DFT results

* tetragonal Ca1 La2 O2(100) surface (I4/mmm), 8.2 Å thick layer: DFT (PBEsol) surface energy per unit area 0.59 J m⁻²
* orthorhombic Bi1 Ca2 O7 Sb1 (Imma): SevenNet-0 (machine-learned potential) K_0 117 GPa
* monoclinic In1 N6 Sc2 Y3 (C2), Ca substituting for Y (site 1 of 3), 1 out of 9: DFT (PBEsol) ΔE_sub 2.59 eV
* orthorhombic Al4 Ba1 S7 (Pmn2₁), P substituting for S (site 3 of 4), 1 out of 14: DFT (LDA) net spin magnetic moment per cell 1 μ_B, largest local magnetic moment (spin contribution) 0.260 μ_B
* HfTa2NbC4 (Pmm2), neutral Nb vacancy, 32-atom cell: DFT (r2SCAN) mean outward NN displacement Δr around the defect 0.053 Å, maximum host-atom displacement 0.085 Å
* Y4Ge2N (I4/mmm), As substituting for Ge, 1 in 10: hybrid DFT (HSE06) (remark: doubtful: it includes the strain energy of another functional's geometry) ΔE_sub -0.68 eV
* Ca2Ag6Zn (P-3m1), (10-10) surface, 10.1 Å film: HSE12s (remark: doubtful) N(E) within ~0.2 eV of E_F 0.350 states/eV per atom
* monoclinic Br5 Fr2 Na3 (C2/m): hybrid DFT (HSE06) calculated E_g^dir 4.871 eV